{"formula": "YGaO3", "sg": "R-3c", "xc": "HSE06 hybrid DFT", "ρ_calc [g cm⁻³]": 6.276, "average nearest-neighbor distance [Å]": 2.012, "unit-cell parameter a [Å]": 5.419, "unit cell dimension c [Å]": 12.90, "average distance d_avg from Y to the 3 nearest atoms [Å]": 2.206}
{"formula": "K4PdAs2", "sg": "R-3m", "xc": "r2SCAN meta-GGA", "average volume per atom [Å^3/atom]": 35.9}
{"formula": "RuFe2Al3(110) slab", "sg": "P4/mmm", "case": "4.1 Å thick layer", "xc": "HISS", "remark": "doubtful: the cells may be in different spin or electronic states, so their differences needn't come from the stated change", "electronic density of states near the Fermi level (within about 0.2 eV) [states/eV per atom]": 0.223, "spin polarization near EF [%]": 18.84, "maximum spin magnetic moment on a single atom [Bohr magnetons]": 3.123}
{"formula": "La5As4Bi", "sg": "I4/mmm", "xc": "rev-vdW-DF2", "remark": "doubtful: it includes the strain energy of another functional's geometry", "formation energy [eV/atom]": -1.45}
{"formula": "LaPd5Al2", "sg": "I4/mmm", "case": "neutral vacancy on the Al sublattice, 32-atom supercell, referenced to the pure elements", "xc": "r2SCAN+D3(BJ)-ATM+SOC", "remark": "doubtful: it includes the strain energy of another functional's geometry", "ΔEf [eV]": 2.60}
{"formula": "Cu2GeTe3", "sg": "Cc", "case": "substitutional Pb impurity at the Ge site, substituted fraction x = 1/6", "xc": "r2SCAN meta-GGA", "unit-cell parameter a [Å]": 7.366, "b lattice parameter [Å]": 12.75, "unit cell dimension c [Å]": 7.399, "average of the 4 shortest interatomic distances from the doping site [Å]": 2.912, "relative change in volume per atom [%]": 1.800}
{"formula": "ZrMo2B4", "sg": "C2/m", "xc": "HSE06 hybrid DFT", "electronic density of states near the Fermi level (within about 0.4 eV) [states/eV per atom]": 0.273}
{"formula": "PbClI", "sg": "P4/nmm", "case": "(100) surface, 11.8 Å film", "xc": "HSE06 hybrid DFT", "surface energy γ [J/m2]": 0.05}
{"formula": "NiAl3", "sg": "Pnma", "case": "Sn substituting for Ni, 1 in 8", "xc": "r2SCAN meta-GGA", "electronic density of states near the Fermi level (within about 0.4 eV) [states/eV per atom]": 0.246}
{"formula": "Y2SSe2", "sg": "Immm", "case": "(010) surface, 8.4 Å film", "xc": "r2SCAN meta-GGA", "calculated minimum direct energy gap [eV]": 1.807}
{"formula": "SrAg4Ge2", "sg": "P2/m", "case": "neutral O interstitial, 28-atom cell, from the pure elements", "xc": "r2SCAN+D3(BJ)", "remark": "doubtful: it includes the strain energy of another functional's geometry", "ΔEf [eV]": -1.79}
{"formula": "Hf3Si(111) slab", "sg": "Pm-3m", "case": "12.2 Å thick layer", "xc": "DFT (PBEsol)", "WF [eV]": 4.20}
{"formula": "RhPd2Cu9", "sg": "P4/mmm", "case": "neutral Rh vacancy, 48-atom cell, from the pure elements", "xc": "r2SCAN meta-GGA", "ΔEf [eV]": 1.04}
{"formula": "HfV2P(110) slab", "sg": "Cmcm", "case": "12.6 Å thick layer", "xc": "r2SCAN meta-GGA", "surface energy γ [J/m2]": 2.78}
{"formula": "Ti5MnIr6(001) slab", "sg": "P2/m", "case": "13.2 Å thick layer", "xc": "HISS", "remark": "not the ground state", "calculated energy band gap [eV]": 0.00}
{"formula": "cubic WO3", "case": "substitutional Pt impurity at the W site, x_Pt = 11.1%", "xc": "SCAN+rVV10", "total magnetic moment per cell [Bohr magnetons]": 0.002, "maximum spin magnetic moment on a single atom [Bohr magnetons]": 0.000}
{"formula": "Y2Pd6B", "sg": "Fm-3m", "case": "neutral B vacancy, 36-atom cell, from the pure elements", "xc": "r2SCAN-L", "remark": "doubtful: it includes the strain energy of another functional's geometry", "ΔEf [eV]": -0.82}
{"formula": "Ba2Ti13O22", "sg": "Cmce", "case": "substitutional S impurity at the O site (site 5 of 7), substituted fraction x = 1/44", "xc": "r2SCAN meta-GGA", "energy of substitution [eV]": 4.42}
{"formula": "SrCoAsO6", "sg": "P312", "xc": "PET-OMat-S+D3(BJ) (machine-learned potential)", "remark": "without LO-TO splitting", "highest-frequency Γ mode without LO–TO splitting [cm^-1]": 677}
{"formula": "LaPdAuGe2(100) slab", "sg": "P4/nmm", "case": "6.6 Å thick layer", "xc": "HSE12", "remark": "doubtful: it includes the strain energy of another functional's geometry", "surface energy γ [J/m2]": 1.21}
{"formula": "CdZnHg2Se3Te", "sg": "Cm", "xc": "PET-OMAD-S (machine-learned potential)", "bulk modulus B [GPa]": 49}
{"formula": "BaSrSi", "sg": "F-43m", "xc": "DFT (PBEsol)", "formation energy [eV/atom]": -0.32}
{"formula": "Co4Pt3Mn2", "sg": "C2/m", "xc": "HISS", "calculated energy band gap [eV]": 0.00}
{"formula": "VNi2Si3", "sg": "P-4m2", "case": "neutral Si-on-vanadium antisite, calculated in a cell of 24 atoms", "xc": "HSE06 hybrid DFT", "electronic density of states near the Fermi level (within about 0.4 eV) [states/eV per atom]": 0.265, "spin polarization near EF [%]": 32.93, "total magnetic moment per cell [Bohr magnetons]": 4.794, "maximum spin magnetic moment on a single atom [Bohr magnetons]": 1.685}